Simulation summary

Within HSE06 on r2SCAN geometries, a Zn atom (neighbours O at 1.96, 2.00, 2.01 and 2.01 Å; nearest metal Ga at 2.69 Å; 2.57 Å from the defect) at an O vacancy (charge +1; the missing O was bonded to 2 Ga and 1 Zn; nearest metals Ga at 1.7 Å, Ga at 1.9 Å, Zn at 2.6 Å, Zn at 2.8 Å and Ga at 3.3 Å) in amorphous Ga-Zn mixed oxide with a molar Ga-to-Zn ratio of 1:1 (remark: not checked against measurements; a learned potential made the glass; it may ionize in a larger cell; the isotropic part lacks core polarization; this form is never the stable one in HSE06) is found to have a ⁶⁷Zn Fermi contact coupling constant of 40.8 MHz, a ⁶⁷Zn hyperfine principal value (smallest in magnitude) of 37.0 MHz, a ⁶⁷Zn hyperfine coupling A_yy (intermediate-magnitude principal value) of 39.0 MHz and a principal ⁶⁷Zn HFCC (largest in magnitude) of 46.6 MHz.